compound & symmetry & system & theory & remark & result \\
\hline
dehydrated amorphous SiO2 with strained, exposed Si sites and 1.4 free OH/nm² & - & O atom (in C3H9HfO3; bonded to C and Hf, and to Si of the surface) of reacted Hf(OMe)4 (split into C3H9HfO3 (on O and Si) and CH3O (on Si)), surface concentration Γ = 0.69 nm⁻² & r²SCAN ΔSCF on r²SCAN+rVV10 geometries & not checked against measurements; one small patch, and a learned potential made the glass; the surface is metastable, as it has a lower form; other products may be lower & O 1s core-level shift (CLS) from the O with bonded neighbors C and Hf in an isolated Hf(OMe)4 molecule 2.19 eV; initial-state part of the O 1s shift (relative to O bonded to C and Hf in gaseous Hf(OMe)4) 2.56 eV; final-state (screening) part of the O 1s shift (relative to O bonded to C and Hf in gaseous Hf(OMe)4) -0.37 eV \\
amorphous HfO2 on monolayer MoS2 & - & O atom (bonded to 4 Hf at 2.09 to 2.71 Å; 2.7 Å from the defect's centre; 3.4 Å into the amorphous HfO2 from the interface) at an O dangling bond (backed by one Hf) (charge -1; 2.0 Å into the amorphous HfO2 from the interface) in a stack & r²SCAN ΔSCF on HSE06+D3(BJ) geometries & atoms' shifts narrowly missed their lab check; one small model of the interface & core-level shift (CLS) of O 1s from its mean binding energy inside the pristine (defect-free) amorphous HfO2 -0.57 eV \\
amorphous InGaZnO4 & - & O atom (of a hydroxyl; neighbours Ga at 2.08 Å (which has 5 O), Zn at 2.11 Å (4 O), In at 2.19 Å (5 O); H at 0.973 Å; 0.97 Å from the defect) at an O vacancy holding two H (charge +2; as one H on metal and a hydroxyl; the missing O was bonded to 2 In and 1 Ga; nearest metals Ga at 1.8 Å, In at 2.1 Å, In at 3.0 Å, Ga at 3.7 Å and Ga at 3.7 Å) & HSE06 ΔSCF on r²SCAN geometries & a learned potential made the glass; without the cell's charged background, about 0.2 eV higher per unit of positive charge & E_B(O 1s) − ⟨E_B(O 1s, defect-free film)⟩ 1.63 eV \\
overlayer of Al2O3 on (001)-oriented In0.5Ga0.5As terminated by cations & - & O atom (bonded to 3 Al at 1.72 to 1.86 Å; 1.7 Å into the amorphous Al2O3 from the interface) in a stack & HSE06 ΔSCF & atoms' shifts narrowly missed their lab check; one small model of the interface; the alloy is an ordered stand-in & E_B − ⟨E_B⟩ for O 1s (average taken inside the amorphous Al2O3) -1.15 eV \\
diamond cubic Si & Fd-3m & Sb on Si's site next to interstitial O, charge +1, atom: O with 2 Si at 1.60 to 1.62 Å, part of the defect & PBEsol ΔSCF on r²SCAN geometries & such values missed their lab check; one k-point can split like atoms by about 0.3 eV & O 1s BE shift referenced to the O_i defect with charge 0 0.42 eV \\
monoclinic gallium sesquioxide & - & point defect N(i), charge +3, atom: O with 1 N at 1.39 Å and 1 Ga at 1.96 Å, 1.4 Å from the defect & PBEsol ΔSCF on r²SCAN geometries & such values missed their lab check; metastable, as the same atoms form a lower defect & O 1s core-level shift relative to the same site in the perfect crystal 3.48 eV; ΔE_B(O 1s) relative to the perfect-crystal O site average 3.26 eV \\
indium gallium oxide (amorphous, 1 In per 5 Ga) & - & O atom (of a hydroxyl; neighbours Ga at 1.85 Å (which has 4 O), Ga at 1.97 Å (5 O); H at 1.019 Å; 1.02 Å from the defect) at interstitial H (charge -1; as a hydroxyl; nearest metals Ga at 2.5 Å, Ga at 2.5 Å, Ga at 2.7 Å, Ga at 3.0 Å and Ga at 3.1 Å) & HSE06 ΔSCF on r²SCAN geometries & a learned potential made the glass; metals trap two of the electrons, and in HSE06 such forms are almost never as stable as charge +1; includes a lasting rearrangement of the glass; without the cell's charged background, about 0.2 eV higher per unit of positive charge & E_B(O 1s) − ⟨E_B(O 1s, defect-free film)⟩ 0.63 eV \\
clean Ir(111) surface & - & O atom (bonded to C; O-C 1.17 Å; one of 3 alike) of intact adsorbed Mo(CO)6, surface concentration Γ = 0.98 nm⁻² & RPBE ΔSCF on r²SCAN+rVV10 geometries & not checked against measurements; at best metastable, as a reacted form is lower & core-level shift (CLS) of O 1s, after addition of the surface's pre-adsorption work function, with respect to O bound to C in the free hexacarbonylmolybdenum(0) molecule -3.10 eV \\
a-HfO2 (6.7 OH/nm²) & - & O atom (bonded to C, and to Hf of the surface; accepting an H bond from O) of intact adsorbed hexafluoroacetylacetone (enol), surface concentration Γ = 0.84 nm⁻² & r²SCAN ΔSCF on r²SCAN+rVV10 geometries & not checked against measurements; one small patch, and a learned potential made the glass; at best metastable, as a reacted form is lower; a bond of the surface opens & core-level O 1s binding-energy shift (relative to O bonded to C in gaseous Hhfac) -2.27 eV; initial-state part of the O 1s shift (relative to O bonded to C in gaseous Hhfac) -1.09 eV; final-state (screening) part of the O 1s shift (relative to O bonded to C in gaseous Hhfac) -1.18 eV \\
amorphous In-Ga-Zn oxide (In:Ga:Zn = 2:1:2) & - & O atom (neighbours Ga at 1.83 Å (which has 4 O), Ga at 1.86 Å (5 O), Zn at 2.11 Å (5 O); 3.39 Å from the defect) at an O vacancy (charge 0; the missing O was bonded to 2 In and 2 Zn; nearest metals In at 2.0 Å, In at 2.2 Å, Zn at 2.6 Å, Zn at 3.1 Å and In at 3.7 Å) & r²SCAN ΔSCF & not checked against measurements; a learned potential made the glass; it may ionize in a larger cell & E_B(O 1s) − ⟨E_B(O 1s, defect-free film)⟩ -0.13 eV \\
indium zinc oxide (amorphous, 1 In per 2 Zn) & - & O atom (neighbours Zn at 1.92 Å (which has 4 O), In at 2.02 Å (4 O), In at 2.05 Å (5 O); 2.64 Å from the defect) at an O vacancy holding one H (charge +1; as H on metal; the missing O was bonded to 3 In and 1 Zn; nearest metals Zn at 2.1 Å, In at 2.1 Å, In at 2.6 Å, In at 3.1 Å and In at 3.2 Å) & r²SCAN ΔSCF & not checked against measurements; a learned potential made the glass; without the cell's charged background, about 0.2 eV higher per unit of positive charge & E_B(O 1s) − ⟨E_B(O 1s, defect-free film)⟩ -0.09 eV \\
beta-Si3N4 (0001) (clean surface) & - & O atom (bonded to C, and to Si of the surface; accepting an H bond from O) of intact adsorbed acetylacetone (enol), surface concentration Γ = 0.67 nm⁻² & r²SCAN ΔSCF on r²SCAN+rVV10 geometries & not checked against measurements; the surface is metastable, as it has a lower form; at best metastable, as a reacted form is lower & ΔE_B(O 1s) vs. C-bound O in Hacac(g) 0.83 eV; initial-state part of the O 1s shift (relative to O bonded to C in gaseous Hacac) 2.11 eV; final-state (screening) part of the O 1s shift (relative to O bonded to C in gaseous Hacac) -1.28 eV \\
B4 zinc monoxide & - & Na(Zn)–Va(O) complex, charge +1, atom: O with 3 Zn at 1.91 to 1.92 Å and 1 Na at 2.16 Å, 2.2 Å from the defect & HSE06 ΔSCF on r²SCAN geometries & such values missed their lab check & O 1s core-level binding energy shift from the defect-free crystal -0.40 eV \\
indium zinc oxide (amorphous, 1 In per 3 Zn) & - & O atom (of those within 4 Å) whose 1s level changes most at an O vacancy holding two H (charge 0) & r²SCAN ΔSCF & not checked against measurements; a learned potential made the glass; some sites include a lasting rearrangement of the glass & avg. ΔBE(O 1s) (4 sites, vs. mean O BE of the defect-free film) -0.16 eV; shift in O 1s core-electron binding energy (ΔCEBE) from the O average of the film without defects, minimum of 4 sites -0.41 eV; O 1s binding energy minus its mean over O atoms in the defect-free film, highest of 4 sites 0.07 eV; 1-sigma scatter of the oxygen 1s core-electron binding energy shift (ΔCEBE) across 4 sites 0.25 eV \\
non-crystalline HfO2 layer over a non-crystalline InGa3Zn2O8 underlayer & - & O atom (bonded to 2 Ga at 1.86 to 1.95 Å and 1 Zn at 2.02 Å; 6.8 Å into the amorphous InGa3Zn2O8 from the interface) in a stack & HSE06 ΔSCF & atoms' shifts narrowly missed their lab check; one small model of the interface & E_B − ⟨E_B⟩ for O 1s (average taken inside the amorphous InGa3Zn2O8) -0.21 eV \\
non-crystalline HfO2 layer over a non-crystalline In3GaZn2O8 underlayer & - & O atom (bonded to 1 Zn at 1.94 Å and 2 Hf at 2.03 to 2.15 Å; 0.1 Å into the amorphous HfO2 from the interface) in a stack & HSE06 ΔSCF & atoms' shifts narrowly missed their lab check; one small model of the interface; includes this model's interface dipole & E_B − ⟨E_B⟩ for O 1s (average taken inside the amorphous In3GaZn2O8) -0.19 eV \\
amorphous InGaZnO_x (In/Ga/Zn molar ratio 2/1/3) & - & O atom (neighbours Ga at 1.90 Å (which has 5 O), Zn at 1.99 Å (4 O), Zn at 2.03 Å (4 O), In at 2.61 Å (6 O)), defect-free quenched configuration #1 & LAK ΔSCF on r²SCAN geometries & not checked against measurements; a learned potential made the glass & E_B(O 1s) − ⟨E_B(O 1s, defect-free film)⟩ 0.09 eV \\
amorphous InGaZnO_x (In/Ga/Zn molar ratio 2/1/1) & - & O atom (neighbours Ga at 1.84 Å (which has 4 O), Zn at 1.94 Å (3 O), In at 2.10 Å (6 O); 2.87 Å from the defect) at interstitial H (charge -1; as H on metal; nearest metals Zn at 1.6 Å, Zn at 1.7 Å, In at 2.6 Å, Ga at 2.9 Å and Zn at 3.2 Å) & r²SCAN ΔSCF & not checked against measurements; a learned potential made the glass; usually not the lowest form at this charge; includes a lasting rearrangement of the glass; without the cell's charged background, about 0.2 eV higher per unit of positive charge & E_B(O 1s) − ⟨E_B(O 1s, defect-free film)⟩ -0.13 eV \\
Ru(0001)-(2×2) with 0.25 ML of O in hcp sites & - & O atom (bonded to C, and to Ru of the surface) of intact adsorbed benzaldehyde, surface concentration Γ = 0.99 nm⁻² & r²SCAN ΔSCF on r²SCAN+rVV10 geometries & not checked against measurements; a bond of the surface opens & core-level O 1s binding-energy shift (relative to O bonded to C in gaseous benzaldehyde, after adding the adsorbate-free surface's work function) -1.87 eV; initial-state part of the O 1s shift (relative to O bonded to C in gaseous benzaldehyde, after adding the adsorbate-free surface's work function) 1.15 eV; final-state (screening) part of the O 1s shift (relative to O bonded to C in gaseous benzaldehyde, after adding the adsorbate-free surface's work function) -3.02 eV \\
SiO2/Si(110) stack & - & O atom (bonded to 2 Si at 1.61 to 1.67 Å with an angle of 137°; 3.3 Å from the defect's centre; 0.4 Å into the amorphous SiO2 from the interface) at a Si dangling bond (backed by three Si, a centre of the Pb family) (charge -1; 0.6 Å into the Si from the interface) in a stack & PBEsol ΔSCF on HSE06 geometries & atoms' shifts narrowly missed their lab check; one small model of the interface & core-level shift (CLS) of O 1s from its mean binding energy inside the pristine (defect-free) amorphous SiO2 -1.49 eV; initial-state O 1s CLS vs. the mean line of the defect-free a-SiO2 interior -0.45 eV; core-hole screening part of the oxygen 1s XPS peak shift from the mean position inside the defect-free amorphous SiO2 layer -1.04 eV \\
bare hexagonal La2O3(0001) & - & O atom (in CH3O; bonded to C, and to 3 La of the surface; accepting an H bond from O) of reacted MeOH (split into CH3O (on La) and H (on La and O)), coverage 0.83 per nm² & HSE06 ΔSCF on r²SCAN+rVV10 geometries & not checked against measurements; other products may be lower; a little less sure, as it converged slowly & O 1s core-electron binding energy shift (ΔCEBE) relative to O bonded to H and C in an isolated methanol molecule -4.11 eV \\
gallium zinc oxide (amorphous, 1 Ga per 1 Zn) & - & O atom (neighbours Ga at 1.81 Å (which has 4 O), Ga at 1.93 Å (5 O), Zn at 1.94 Å (4 O)), defect-free quenched configuration #2 & r²SCAN ΔSCF & not checked against measurements; a learned potential made the glass & E_B(O 1s) − ⟨E_B(O 1s, defect-free film)⟩ -0.26 eV \\
amorphous InGaZnO_x (In/Ga/Zn molar ratio 4/2/3) & - & O atom (of a hydroxyl; neighbours Zn at 1.97 Å (which has 4 O), In at 2.11 Å (5 O); H at 0.967 Å; 0.97 Å from the defect) at interstitial H (charge +1; as a hydroxyl; nearest metals Zn at 2.5 Å, In at 2.6 Å, Ga at 2.6 Å, In at 3.3 Å and Ga at 3.4 Å) & r²SCAN ΔSCF & a learned potential made the glass; includes a lasting rearrangement of the glass; without the cell's charged background, about 0.2 eV higher per unit of positive charge & E_B(O 1s) − ⟨E_B(O 1s, defect-free film)⟩ 1.31 eV \\
amorphous InGaZnO_x (In/Ga/Zn molar ratio 2/3/1) & - & O atom (neighbours Ga at 1.95 Å (which has 4 O), In at 2.22 Å (5 O), In at 2.25 Å (6 O), In at 2.47 Å (5 O); 3.87 Å from the defect) at interstitial H (charge -1; as H on metal; nearest metals Ga at 1.5 Å, Ga at 1.9 Å, Ga at 3.1 Å, Ga at 3.6 Å and In at 3.8 Å) & r²SCAN ΔSCF & not checked against measurements; a learned potential made the glass; usually not the lowest form at this charge; includes a lasting rearrangement of the glass; without the cell's charged background, about 0.2 eV higher per unit of positive charge & E_B(O 1s) − ⟨E_B(O 1s, defect-free film)⟩ -0.28 eV \\